First-principles data

Calculations on Hf3ZrPd4Ge4 (Pm) with PET-OMat-S (machine-learned potential) yield an average volume per atom of 17 A^3/atom. With PET-OMAD-S (machine-learned potential), we obtain for ordered LaSc1.5Ga0.5N3 (No. 6) an average volume per atom of 13 A^3/atom.